First-principles data

| Crystal | Symmetry | Theory | V/N [Å3/atom] |
|---|---|---|---|
| ThNi3 | Cmcm | r²SCAN+rVV10 | 15.5 |
| Cd5Hg5GdLiTe6Se6 | P1, no. 1 | r²SCAN+rVV10 | 31.5 |
| MnVO4 | I41md | r²SCAN+U | 9.6 |
| Ga5Sc3O12 | P21/m, no. 11 | HSE06 hybrid DFT | 11.5 |
| Ti3Sr4GeO12 | P4/mnc, no. 128 | r2SCAN meta-GGA | 11.7 |
| lanthanum chloride molybdate (LaMoO4Cl) | Pc, no. 7 | r2SCAN meta-GGA | 16.1 |
| AuTi2 | I4/mmm, no. 139 | r2SCAN meta-GGA | 17.0 |
| Al2GaCoO6 | R3, no. 146 | r2SCAN meta-GGA | 8.8 |